DFT results

Compound & Space group & Case & Theory & Remark & Result \\
\hline
NiAl & Pm-3m & free-standing 0.72 nm thick (100) film, 5 atomic layers, both faces Al-terminated, with 6.1 O atoms/nm² adsorbed in an ordered layer on the top face, 300 K, current along [011] & RPBE on rescaled r2SCAN geometries & not checked against measurements; for the clean film: a slightly lower magnetic state may exist & ratio to the clean film's ballistic conductance (along the same crystal direction) 0.693 \\
melt-quenched amorphous InGaZnO4 (quench rate 270 K/ps) & - & O atom (bonded to 1 In and 2 Zn at 1.87 to 2.05 Å), melt-quench model no. 6, without defects & LAK on r2SCAN geometries & such values missed their lab check; a learned potential made the glass & quadrupole coupling C_Q of ¹⁷O 3.52 MHz \\
c-Si (Fd-3m) at a substitutional Ga doping level of 7.7×10²⁰ cm⁻³ (atomic fraction 1.56%) & - & neutral dopants on a regular lattice, r2SCAN cell of the dopant-free crystal, SOC off & TASK on r2SCAN geometries & the same calculation in HSE06 missed its lab check & calculated change in the band gap on doping (between the host-like band edges) -0.075 eV \\
α-cristobalite SiO2(101) surface with 4.9 single silanol groups per nm² & - & band of the Si-O stretch of OH bonded to Si (mixed with the motion of the slab's own bonds; one mode per cell) at the reacting site after the step O-H* + RuCp2 → O-Ru(C5H5)* + CpH, cell area 1.6 nm² & r2SCAN+rVV10 & the product may have lower forms & mean length of the stretching bonds 1.627 Å; Cartesian force constant between the bond's two atoms (along the bond) 26.4 eV/Å²; share of the named motion in the band 77 % \\
an isolated pair of neutral Be and Ge atoms & - & lowest electronic state found, spin-unrestricted & scalar-relativistic r2SCAN & - & net number of unpaired spins (0.8 Å apart) 0.00; net number of unpaired spins (0.9 Å apart) 0.00; net number of unpaired spins (1 Å apart) 0.00; net number of unpaired spins (1.1 Å apart) 2; net number of unpaired spins (1.2 Å apart) 2; net number of unpaired spins (1.3 Å apart) 2 \\
gas-phase dissociation ZnH(NEtMe) → ZnH + NEtMe & - & - & PBE0-D3(BJ)//ωB97X-D3(BJ) & not checked against measurements & bond dissociation energy at 0 K 2.83 eV \\
aqueous [In(CH5N)(H2O)5]³⁺ ion & - & octahedral, singlet, ligand bound by 1 amine N; ligand, in any protonation state: methylamine & ωB97M-V/SMD//B3LYP-D4 with no outer waters & - & HOMO energy -11.830 eV; LUMO energy (may be a diffuse state) -0.157 eV; continuum solvation energy -1893.9 kJ/mol; dipole moment (about the center of mass) 5.00 D \\
gas-phase reaction Al(CH3CH(CH2)CH3)2(acac) → Al(CH3CH(CH2)CH3)(acac)(CH3) + CH3CHCH2 & - & acac: acetylacetonate & r2SCAN+rVV10//PBE0-D3(BJ) & not checked against measurements & reaction enthalpy at 298 K 81.3 kJ/mol \\
orthorhombic Hf5In4Rh2 & No. 55 & r2SCAN cell and atomic positions, with b > a > c & HSE06 & - & ballistic conductance per area (across the (111) plane) 0.327 ×10¹⁵ S/m² \\
TiN(100) (clean surface) & - & reaction MoO2Cl2 → MoO2Cl2* (between the inhibitors) at a full inhibitor layer of pivalic acid (bound by tBuCOOH → C5H9O2* + ½ H2; 3.9 per nm²), less one molecule per cell,, 1.78 nm² supercell & rev-vdW-DF2//r2SCAN+rVV10 & not checked against measurements & reaction energy (from the separated reactants to the adsorbed products) -2.37 eV \\
the gas-phase dissociative electron attachment e⁻ + [InF3]2 → InF3⁻ + InF3 & - & - & r2SCAN-D4//ωB97X-D3(BJ) & not checked against measurements & thermochemical threshold energy at 0 K -0.44 eV \\
RuO(OH) adsorbed on Ru(0001) & - & - & rev-vdW-DF2 & this method missed its lab check & formation energy (against Ru(s), H2O(g) and H2(g)) 0.42 eV \\